Simulation summary

- SrY2O4 [Pnma], (100) surface: the study of adsorption in HSE06 (starting from r2SCAN's structures) HSE06 ΔE_ads(F) 0.154 eV